| Formula | Space group | Case | Method | Remark | Result |
|---|---|---|---|---|---|
| tetragonal TiTa<sub>2</sub>N | P4/nmm, #129 | - | DFT-HSE06 | - | softest optical mode frequency at q = 0 (negative if unstable) 74.07 cm⁻¹ |
| tetragonal WPtCu | P4/nmm, #129 | - | PET-OMat-S (machine-learned potential) | - | softest optical mode frequency at q = 0 (negative if unstable) 43.83 cm⁻¹ |
| MoPt2-type VPt<sub>2</sub> | Immm, #71 | biaxially strained by -2.25% in the (010) plane | HSEsol | - | softest optical mode frequency at q = 0 (negative if unstable) 115.2 cm⁻¹ |
| MgMnNi4Au2N2 | I4/mmm, No. 139 | - | PET-OMat-S (machine-learned potential) | not the ground state | softest optical mode frequency at q = 0 (negative if unstable) 56.12 cm⁻¹ |
| Li2ZrO3 | C2/c | - | DFT-PBEsol | - | softest optical mode frequency at q = 0 (negative if unstable) 98.54 cm⁻¹; directionally averaged lattice thermal conductivity κ<sub>L</sub> at 300 K 10.14 W/m·K; κ<sub>l</sub>,avg (300 K, no isotope scattering) 10.31 W/m·K |
| orthorhombic TaRuIrCu | Pmmm, #47 | - | DFT-PBEsol | - | softest optical mode frequency at q = 0 (negative if unstable) 113.2 cm⁻¹; electron-phonon coupling strength λ 0.373; electron MFP at 300 K 5.194 nm |
| monoclinic HgSbP | Cm, #8 | +1.6% strain along [010], no Poisson relaxation | rVV10 | - | softest optical mode frequency at q = 0 (negative if unstable) 25.58 cm⁻¹ |
| rhombohedral ordered ZrS<sub>1.75</sub>Te<sub>0.25</sub> | R3m, #160 | - | PET-OMat-S (machine-learned potential) | - | softest optical mode frequency at q = 0 (negative if unstable) 56.47 cm⁻¹ |